Simulation summary

cobalt zinc silicide (Co2Zn2Si) (P-3m1, #164), using the Co2Al2Si cell parameters by DFT (PBEsol) -> bulk resistivity × MFP, c direction 27.61 10⁻¹⁶ Ω m²
intermetallic Pd3Zn (Pm-3m, #221), -1.5% isotropic strain within the (001) plane by HSE12 (remark: without LO-TO splitting) -> ω_max(Γ) 219 cm^-1
Cu2SiTe3 (Cmc21, #36) by DFT (PBEsol) -> G_H 27.21 GPa, Young's modulus (Voigt–Reuss–Hill average) 71.11 GPa, Poisson's ratio (Voigt–Reuss–Hill average) 0.307, isotropic aggregate V_P 4.076 km/s, polycrystalline shear wave velocity 2.153 km/s
CaLiAuAl (Cmc21) by PET-OMat-S (machine-learned potential) (remark: without LO-TO splitting) -> ω_max(Γ) 363 cm^-1
Al5N2SbP2 (Cm) by r²SCAN+D4 (remark: doubtful: it includes the strain energy of another functional's geometry) -> formation energy -0.73 eV/atom
beryllium zinc selenide (BeZn2Se3) (Imm2, #44) by PET-OMat-S (machine-learned potential) -> V/N 21.4 Å³ per atom
aluminum zinc phosphide (Al3Zn5P4) (Cm, #8) by DFT (PBEsol) -> polycrystalline shear wave velocity 2.717 km/s, Debye temperature (elastic) 359.7 K
HfVI6 (C2/m), +0.75% biaxial strain in the (0001) plane by HSEsol -> maximum atom-resolved spin moment 2.699 Bohr magnetons
HfV2In4 (I4/mmm) by HSE06 hybrid DFT -> theoretical band gap 0.00 eV
rubidium thallium iodide (Rb2TlI3) (Immm, #71), +1.5% isotropic strain within the (001) plane by r2SCAN meta-GGA -> V/N 49.1 Å³ per atom
Ba3Sr3S2Se4 (C2) by SCAN+rVV10 -> V/N 32.2 Å³ per atom
ruthenium aluminum chloride (RuAlCl6) (R-3m, #166), uniaxially strained by +1% along [0001] by r²SCAN+rVV10 (remark: not the ground state) -> maximum atom-resolved spin moment 0.760 Bohr magnetons, energy relative to the unstrained structure 0.662 meV per atom, uniaxial stress σ (positive in tension) 0.700 GPa